Computed values

SiCl2 surface species on an MoSi2(112) slab (tetragonal, Si-terminated); rev-vdW-DF2 (remark: this method missed its lab check); ΔE_ads (negative for stable adsorption) -2.14 eV; formation energy referenced to gas-phase HCl, SiH4 and H2 -2.34 eV
Ru(EtCp)2 adsorbed on bare bixbyite In2O3(111), adsorbed as the whole molecule, 0.56 per square nanometre; ωB97M-V//r²SCAN+rVV10 (remark: not checked against measurements); binding energy to the surface (negative if bound) -1.41 eV
Ru(acac)3 adsorbed on 4H-SiC(0001), with one OH on each top Si atom, adsorbed as the whole molecule, 0.56 per square nanometre; rev-vdW-DF2//r²SCAN+rVV10 (remark: not checked against measurements; an idealized termination); binding energy to the surface (negative if bound) -0.57 eV
SiHCl3 adsorbed on bare Si0.5Ge0.5(100), with buckled dimers (p(2×2)), coverage 0.82 per nm², intact; rev-vdW-DF2//r²SCAN+rVV10 (remark: the same calculation in r2SCAN+rVV10 missed its lab check; one random arrangement of the alloy; at best metastable, as a reacted form is lower in r2SCAN+rVV10); binding energy to the surface (negative if bound) -0.40 eV
Al(CH3)3 adsorbed on the Al-terminated RuAl(100) surface; rev-vdW-DF2 (remark: this method missed its lab check); ΔE_ads (negative for stable adsorption) -1.49 eV; formation energy (reference species: Al(s), CH4(g), H2(g)) 0.52 eV
H2S on α-cristobalite SiO2(101) with 2.4 trimethylsiloxy and 2.4 OH groups per nm², adsorbed as the whole molecule, 0.61 per square nanometre; CCSD(T)-corrected RPA+rSE//r²SCAN+rVV10 (remark: not checked against measurements; one of several forms of this termination); binding energy to the surface (negative if bound) -0.42 eV
WF6 on fluorinated wurtzite ZnO(10-10) with 11.9 F/nm², adsorbed as the whole molecule, 0.75 per square nanometre; ωB97M-V//r²SCAN+rVV10 (remark: not checked against measurements; the surface is metastable, as it has a lower form; at best metastable, as a reacted form is lower in r2SCAN+rVV10; a bond of the surface opens); binding energy to the surface (negative if bound) -0.83 eV
adsorbed BCl3 on bare Mo(110), adsorbed as the whole molecule, 0.89 per square nanometre; vdW-DF2 (remark: the same calculation in r2SCAN+rVV10 missed its lab check; at best metastable, as a reacted form is lower in r2SCAN+rVV10); binding energy to the surface (negative if bound) -1.23 eV
SiMe3(NHSiMe3) adsorbed on bare monoclinic HfO2(-111), coverage 0.76 per nm², intact; rev-vdW-DF2//r²SCAN+rVV10 (remark: not checked against measurements; at best metastable, as a reacted form is lower in r2SCAN+rVV10); binding energy to the surface (negative if bound) -1.13 eV
CH3C(CH3)C(CH3)CH3 adsorbed on Ru(0001); optB88-vdW//rev-vdW-DF2 (remark: the same calculation in rev-vdW-DF2 missed its lab check); ΔE_ads (negative for stable adsorption) -1.15 eV; formation energy relative to CH4(g) and H2(g) 3.31 eV
fluorinated α-Al2O3(0001) (15.3 bridging F/nm²) with adsorbed GeH4, adsorbed as the whole molecule, 0.73 per square nanometre; RPBE-D3//r²SCAN+rVV10 (remark: not checked against measurements); binding energy to the surface (negative if bound) -0.19 eV
adsorption structure of HfCl4 on bare, non-hydroxylated α-MoO3(010), adsorbed as the whole molecule, 0.77 per square nanometre; RPBE-D3//r²SCAN+rVV10 (remark: not checked against measurements); binding energy to the surface (negative if bound) -0.40 eV
N2 adsorbate on a fluorinated m-ZrO2(-111) slab, 18.0 F atoms/nm², adsorbed as the whole molecule, 0.75 per square nanometre; RPBE-D3//r²SCAN+rVV10 (remark: not checked against measurements; the surface is metastable, as it has a lower form); binding energy to the surface (negative if bound) -0.06 eV
Al(CH3)3 adsorbed on Al-terminated θ-CuAl2(001) precovered with 1.6 hfac per nm², 1.83 nm² cell, hfac: hexafluoroacetylacetonate; r²SCAN+rVV10//rev-vdW-DF2 (remark: the same calculation in rev-vdW-DF2 missed its lab check on clean surfaces; the surface itself rearranges); ΔE_ads (negative for stable adsorption) -1.14 eV
Mo(NtBu)2(NMe2)2 adsorbed on amorphous Si3N4 with 4.3 NH2 and 4.3 NH per nm², adsorbed as the whole molecule, 0.43 per square nanometre; ωB97M-V//r²SCAN+rVV10 (remark: not checked against measurements; partly dissociated, with a bond stretched by over 18%; one small patch, and a learned potential made the glass; the surface is metastable, as it has a lower form; a bond of the surface opens); binding energy to the surface (negative if bound) -1.39 eV
HfCl4 adsorbed at the bare (100) facet of ZrN, adsorbed as the whole molecule, 0.73 per square nanometre; vdW-DF2 (remark: the same calculation in r2SCAN+rVV10 missed its lab check); binding energy to the surface (negative if bound) -3.72 eV